Computed values

Calculations on tetragonal Hf₀.₅Zr₀.₅O₂ (P42/nmc) whose cation sites are 6.25% Al and 6.25% Gd and whose O sites are 3.12% vacant for charge compensation (zero stress, one Hf₁₄Zr₁₄Al₂Gd₂O₆₂ special quasirandom structure (SQS)) with PBEsol (remark: the same calculation in r2SCAN+rVV10 missed its lab check; the tetragonal cell is distorted, and is tetragonal only on average) yield an energy relative to the polar orthorhombic Pca2_1 phase of -52.8 meV per formula unit.

With rev-vdW-DF2, we obtain for the elementary step Zn(Me-amd)(C₂H₅)* → Zn(C₂H₅)* + Me-amd* on the Ni(111) surface (Me-amd: N,N'-dimethylacetamidinate) (remark: this method missed its lab check; no saddle was found on the path) an E_max(proposed path) − E(adsorbed reactant) of 0.00 eV and a barrier along the proposed path, relative to the gas-phase reactant of -2.53 eV.

With r2SCAN on r2SCAN+rVV10 geometries, we obtain for a C atom (bonded to O and 2 C, and to N of the surface) of intact adsorbed acetylacetone (enol) on bare (101̄0) face of GaN (adsorbed at a surface density of 1.01 × 10¹⁴ per cm²) (remark: at best metastable, as a reacted form is lower) a Bader effective charge of carbon in the ground state of 0.88 e, a net Bader charge of the core-ionized carbon atom, core-hole charge included of -0.18 e and a Bader electron gain ΔN of the adsorbate in response to core ionization (overestimates the transferred charge) of 0.61.

With r2SCAN on r2SCAN+rVV10 geometries, we obtain for intact adsorbed O3 on bare (110) face of In₀.₅Ga₀.₅As (adsorbed at a surface density of 0.69 × 10¹⁴ per cm²) (remark: the alloy is an ordered stand-in; at best metastable, as a reacted form is lower) a ΔE_vac (adsorbate-covered minus adsorbate-free surface) of 0.33 eV.

Calculations on interstitial O next to a vacancy of Al in Pd2Al3 [P-3m1] (vacancy on the 1a Al site) with r2SCAN (remark: only metastable, as the same atoms are lower as a pair) yield a defect relaxation volume (180-site supercell) of 2.8 Å^3, a nearest defect atom–Al distance of 1.82 angstrom, a d(O–vac) of 2.47 angstrom and a Bader charge of the O defect atom of -1.72 e.

Calculations on Ir on Si's site at the perfect screw dislocation in Si [Fd-3m] (Burgers vector 1/2⟨110⟩, line along ⟨110⟩, core structure: glide set, reconstructed with a double period, one defect per 15.4 Å of line) with dielectric-dependent r2SCAN hybrid on r2SCAN geometries (remark: the same calculation in r2SCAN missed its lab check) yield a defect–dislocation binding energy at midgap E_F, q = -1 at the core and q = +1 in the bulk, positive for attraction of 0.93 eV.

Calculations on SrTiO₃ (perovskite, 8 f.u. cell, 2 Ba in place of Sr, 2 Hf in place of Ti) (1 SQS, stress = 0, SG Cc, pseudocubic a ≤ b ≤ c) with PBEsol on r2SCAN+rVV10 geometries (remark: not checked against measurements) yield an average Born effective charge of Ti along the a axis of 6.41 e, a bb component of the Born effective charge tensor averaged over Ti sites of 6.41 e, a mean Z*_cc(Ti) of 5.98 e, an average Born effective charge of Hf along the a axis of 6.54 e, a bb component of the Born effective charge tensor averaged over Hf sites of 6.54 e and a mean Z*_cc(Hf) of 5.83 e.

Calculations on the band of the rock of CH3 bonded to N (mixed with the antisymmetric N-C stretch of CH3 bonded to N; bend of OH bonded to Si; the 3rd highest in wavenumber of 3 such; one mode per cell) at the reacting site before the step O-Mo(NMe2)3* → O-MoH(NMe2)2* + MeN=CH2 (earlier: Mo(NMe2)4 binds at O-H and loses NMe2 as HNMe2) on α-cristobalite SiO₂(101) with a single-silanol density of 4.9 nm⁻² (supercell cross-section 1.6 nm²) with rev-vdW-DF2 (remark: not checked against measurements) yield an IR intensity per cell with the field normal to the surface of 4.9 km/mol.

Calculations on a Mn dopant on a Ti site in rutile titanium dioxide [No. 136] (charge -1, spin 2, about D2h symmetry, nucleus: Mn with 6 O at 1.94 to 2.09 Å, part of the defect and with the most spin) with PBEsol on HSE06 geometries yield a N↑ − N↓ in the atom's Voronoi cell of 3.435 electrons.

With HSE06, we obtain for Al on Hf's site next to In on Hf's site in monoclinic HfO2 [P21/c] (charge -1, spin 1/2, about C1 symmetry, nucleus: O with 1 Al at 1.87 Å and 1 Hf at 2.13 Å, with the most spin) (remark: this charge is never the stable one) a ¹⁷O hyperfine coupling (A_xx + A_yy + A_zz)/3 of -53.9 MHz, a ¹⁷O anisotropic HFCC A_aniso (A∥ = A_iso + 2A_aniso) of -94.3 MHz, a ¹⁷O C_Q of -10.4 MHz, a quadrupole asymmetry parameter of 0.59, a N↑ − N↓ in the atom's Voronoi cell of 0.599 electrons and an atomic s spin population ρ_s (PAW sphere) of 0.011 electrons.

Calculations on polar orthorhombic (Pca21) ZrO₂ with Mg on 6.25% of the cation sites and Mo on 6.25% of the cation sites (zero stress, one Zr₂₈Mg₂Mo₂O₆₄ special quasirandom structure (SQS)) with HSE06 (remark: not checked against measurements) yield an ε_∞ (mean) of 4.71.

With BEEF-vdW on rev-vdW-DF2 geometries, we obtain for an ordered monolayer of the sulfonic acid C8H18O3S (R-SO3H → RSO3* + ½ H2, R = octyl) on clean Al(111) (Γ = 4.15 molecules nm⁻², 2/cell) (remark: not checked against measurements; a thicker slab binds a little more weakly) an energy change per molecule on reaction of the gas with the uncoated surface (negative if energy is released) of -2.51 eV.

Calculations on the reaction Ir(cyclo[CCH2CH2CHCHCH2CH2CH])(MeCp)* → Ir(MeCp)* + cyclo[CCH2CH2CHCHCH2CH2CH]* on Ir(211) with harmonic transition-state theory on RPBE//rev-vdW-DF2 (remark: an adsorbate's ring lies on the surface, and has nearly left its metal) yield a log10(k_f/s⁻¹) at 200 °C of 12.4, a log10(k_f/s⁻¹) at 300 °C of 12.5 and a log10(k_f/s⁻¹) at 400 °C of 12.5.

Calculations on the aqueous cleavage of the Si-N bond of Si(NHSiH3)2F-NHSiH3 (a cluster model of silicon nitride) by water (helped by H3PO4) (3 further explicit waters, etchant at 1 mol/L, associative path) with ωB97M-V/SMD//B3LYP-D4 (remark: this method missed its lab check; ωB97M-V's Si-N barriers are far below those from measured etch rates) yield a log10(k_Eyring/s⁻¹) per bond at 25 °C with 1 mol/L etchant of 1.6.

With r2SCAN+rVV10, we obtain for the reaction Y-O + NH3 → Y-NH2 + H-O of one molecule with one Y-O bond in non-crystalline Y₂Si₂O₇ (at one 2.26 Å bond picked for a low transition state and for a low product, with the attacked Y bonded to 8 O, and the leaving O to 1 Si and 2 Y at angles of 98° and 141° to the bond, with the molecule beside it, before it reacts) (remark: a learned potential made the glass; other bonds change too) an atoms-in-molecules (AIM) charge on the Y undergoing attack of 2.31 e, a Bader charge of the leaving oxygen of -1.56 e, a Bader charge of the nitrogen from the molecule of -1.34 e and a Bader effective charge of the H atom that undergoes transfer of 0.45 e.

Calculations on the aqueous oxidation of the Si-C bond of Si(OSiH3)2(OH)-CH3 (a cluster model of a low-k organosilicate) by H2O2 (3 further explicit waters, etchant at 1 mol/L, multistep oxidation) with ωB97M-V/C-PCM//B3LYP-D4 (remark: this method missed its lab check; the change with temperature is unreliable; probably too high, as this functional overestimates saddles with a long O-O bond) yield a log10(k_Eyring/s⁻¹) per bond at 80 °C with 1 mol/L etchant of -14.9.

Calculations on the aqueous oxidation of the Si-Si bond of Si(OH)3-SiH2CH3 (a cluster model of carbon-doped silicon) by H2O2 (reactants plus 3 explicit H2O, etchant conc. 1 M, multistep oxidative route) with ωB97M-V/C-PCM//B3LYP-D4 (remark: this method missed its lab check) yield a ΔG of the reactant complex vs. separated reactants (25 °C) of 19.0 kJ/mol, a ΔG‡(TS1) relative to separated reactants (Si–O formation + 3 H transfers, 25 °C) of 94.3 kJ/mol, a Gibbs energy of the addition intermediate at 25 °C measured from the isolated reactants of 56.5 kJ/mol, a TS2 free energy relative to the sum of the isolated reactants (Si-O forms as Si-Si and O-O break with H transfer, T = 25 °C) of 101.9 kJ/mol and a Gibbs free energy of the product complex relative to the separated reactants at 25 °C of -555.4 kJ/mol.

With r2SCAN, we obtain for an O atom (bonded to 3 In and 1 Ga at 1.84 to 2.52 Å) in non-crystalline In-Ga oxide of metal composition In:Ga = 3:1 (defect-free quenched configuration #5) (remark: such values missed their lab check; a learned potential made the glass; the sign means little, as η is near 1) a C_Q(¹⁷O) of -3.47 MHz and a η (EFG) of 0.93.

With r2SCAN+rVV10 with HSE06 band edges, we obtain for Ca on Al's site in GaAlSb2 [P-4m2] (an ordered alloy) (remark: spin-orbit coupling matters here, and is left out; may be too deep; only probably shallow; this method missed its lab check) an ε(−/0) − E_v of 0.08 eV and an E_c − ε(−/0) of 1.02 eV.

With HSE06 on r2SCAN geometries, we obtain for a Zn atom (bonded to 3 O; to 4 O without the defect; 2.47 Å from the defect) at an O vacancy (charge +2; the missing O was bonded to 1 In and 3 Zn; nearest metals Zn at 1.8 Å, In at 2.5 Å, Zn at 2.5 Å, Zn at 2.6 Å and In at 3.3 Å) in amorphous In-Zn oxide (In:Zn = 1:2) (remark: such values missed their lab check; a learned potential made the glass; includes a lasting rearrangement of the glass) a ⁶⁷Zn quadrupole coupling C_Q (eQV_zz/h) of 52.3 MHz.

With ωB97M-V/SMD//B3LYP-D4 with 12 explicit outer waters, we obtain for the aqueous half-reaction [WO₂Cl(OH)(H₂O)₂] + H⁺ + e⁻ ⇌ [WOCl(OH)₂(H₂O)₂] (remark: the method's mean absolute error on like measurements is 0.19 V) an E°_red (vs. SHE) of -0.18 V.

With optB88-vdW//rev-vdW-DF2, we obtain for HCl adsorbed on the Ru/Si-terminated (110) facet of RuSi with CsCl-type structure at an Cl precoverage of 7.2 per nm² (cell cross-section 0.97 nm^2) (remark: the same calculation in rev-vdW-DF2 missed its lab check on clean surfaces; an adsorbed state may be short-lived) an adsorption energy E_ads (negative = bound) of -0.39 eV.

With r2SCAN+rVV10//rev-vdW-DF2, we obtain for the reaction Ta((CH3)3CN)* → Ta* + (CH3)3CN* on Al-terminated Al3Ta(110) precovered with 17.2 Al per nm² (cell cross-section 1.4 nm^2) (remark: the same calculation in rev-vdW-DF2 missed its lab check on clean surfaces' barriers; the barrier may be far too high, as the path may not begin at the reactant's lowest pose; the surface itself rearranges; a lower path, on which other bonds change too, may exist; the clean surface was searched harder than the layer; only an estimate, as no saddle converged) an E_TS(covered) − E_TS(clean), both relative to the gas phase of 1.31 eV.

Calculations on a Ga atom (bonded to 5 O; 3.38 Å from the defect) at an O vacancy holding one H (charge -1; as H on metal; the missing O was bonded to 2 Ga and 1 Zn; nearest metals Ga at 1.8 Å, Ga at 1.8 Å, Zn at 2.4 Å, Zn at 3.0 Å and Zn at 3.3 Å) in amorphous Ga-Zn oxide (Ga:Zn = 1:1) with r2SCAN (remark: not checked against measurements; a learned potential made the glass; metals trap two of the electrons; without the cell's charged background, about 0.2 eV higher per unit of positive charge; with the core hole its sign may differ) yield an initial-state contribution to the Ga 1s binding energy shift from the average over Ga atoms in the defect-free film of -0.31 eV and a change in the atom's initial-state Ga 1s binding energy on introducing the defect of -0.09 eV.

Calculations on HNMe2 adsorbed on bare rutile GeO2(110) (adsorbed without dissociation, 0.93/nm²) with HSE06-D3//r2SCAN+rVV10 (remark: depends on the slab's thickness) yield an adsorption energy (negative if bound) of -2.30 eV.

With r2SCAN, we obtain for a Ga atom (bonded to 5 O; 3.83 Å from the defect) at interstitial H (charge -1; as a hydroxyl; nearest metals Zn at 2.5 Å, Ga at 2.5 Å, Zn at 2.6 Å, Ga at 2.8 Å and Ga at 3.0 Å) in non-crystalline Ga-Zn oxide of metal composition Ga:Zn = 5:1 (remark: such values missed their lab check; a learned potential made the glass; metals trap two of the electrons) a nuclear quadrupole coupling constant C_Q of ⁷¹Ga of 26.7 MHz and a η (EFG) of 0.83.

With B3LYP-D4/C-PCM, we obtain for HO₂⁻-induced In–O scission in In(OH)₂(H₂O)-OIn(OH)₂(H₂O) (a cluster mimicking In₂O₃) in aqueous medium via a pathway that preserves the reagent's O–O bond (3 additional explicit water molecules, 1 M etchant, pathway in which the metal first binds the incoming group) (remark: this method missed its lab check; the metal has fewer neighbors than in many solids, so may react far more easily than its film; the metal may hold too few waters; ωB97M-V's barriers on metals are below measured ones; forms with a further bridge, which can be much lower, were left out) a ΔG at 25 °C from the lower to the upper of the two points defining the ωB97M-V barrier of 30.1 kJ/mol.

With r2SCAN with half a core hole, we obtain for an O atom (neighbours Ga at 1.83 Å (which has 5 O), Ga at 1.85 Å (5 O), In at 2.35 Å (7 O)) in amorphous phase of In-Ga-Zn-O with 1:4:1 cation stoichiometry (quenched sample no. 5, free of defects, convolved with a 1 eV broadening function, energies calibrated on the observed peak of ZnO) (remark: such values missed their lab check; a learned potential made the glass) an O K-edge absorption threshold (taken at a cross-section of 0.25 Mb) of 532.46 eV, an E_centroid (O K-edge XAS, 528–548 eV) of 539.21 eV, a 1st peak energy in O K-XANES (of 5 peaks) of 533.9 eV, a hν at the 2nd of 5 O K-edge absorption maxima of 536.4 eV, an E_peak (O K-edge absorption, peak 3 of 5) of 538.2 eV and an O K-edge XAS peak position (4th of 5 peaks) of 540.1 eV.

Calculations on an In atom (bonded to 7 O; to 6 O without the defect; 1.92 Å from the defect) at an O vacancy with one H 6.8 Å away (charge +1; as H on metal; the missing O was bonded to 2 In, 1 Ga and 1 Zn; the metals nearest to the vacant site are Zn at 1.9 Å, In at 1.9 Å, Ga at 2.3 Å, In at 2.5 Å and In at 3.4 Å) in amorphous phase of In-Ga-Zn-O with 3:2:1 cation stoichiometry with HSE06 on r2SCAN geometries (remark: such values missed their lab check, which had only other elements; a learned potential made the glass; includes a lasting rearrangement of the glass) yield a ¹¹⁵In nuclear quadrupole coupling constant (C_Q) of 108 MHz.

Calculations on monolayer InSe on a polar monolayer of α-In2Se3-type Al2Te3 (1×1 on 1×1 cells, the polar layer strained to fit, the polar layer's dipole towards InSe, which lies on its fourfold side) with rev-vdW-DF2 (remark: not checked against measurements; rough, as the gap is nearly or fully closed; sensitive to the choice of valence shells) yield a binding energy per area between adjacent layers of 16.63 meV Å⁻² and an interlayer distance between facing atomic planes of 3.220 angstrom.

With rev-vdW-DF2, we obtain for the surface reaction CH₃CH₂OH_ads → CH₃CHOH_ads + H_ads on Ru(0001) with 9.8 × 10¹⁴ cm⁻² of preadsorbed CO (cell cross-section 1.02 nm^2) (remark: this method missed its lab check on clean surfaces' barriers; includes a transfer of charge that depends on the cell, and is probably overstated; the barrier may be too high, as the path starts above the reactants' lowest state) an activation barrier for the back reaction starting from separately adsorbed products of 1.10 eV.

With r2SCAN, we obtain for a Zn atom (bonded to 4 O; 3.96 Å from the defect) at an O vacancy (charge +2; the missing O was bonded to 1 Ga and 3 Zn; nearest metals Zn at 2.5 Å, Zn at 2.7 Å, Zn at 2.8 Å, Zn at 2.9 Å and Ga at 3.0 Å) in non-crystalline Ga-Zn oxide of metal composition Ga:Zn = 1:2 (remark: such values missed their lab check; a learned potential made the glass; includes a lasting rearrangement of the glass) a ⁶⁷Zn quadrupole coupling C_Q (eQV_zz/h) of -18.1 MHz and a η (EFG) of 0.42.